{"compound": "Ag₂SSnTe₂", "space_group": "Cmc2₁", "method": "PET-OMat-S (machine-learned potential)", "remark": "without LO-TO splitting", "top zone-centre optical mode [1/cm]": 263}
{"compound": "AgCuS₆", "space_group": "C2/m", "method": "rVV10", "remark": "without LO-TO splitting", "top zone-centre optical mode [1/cm]": 467}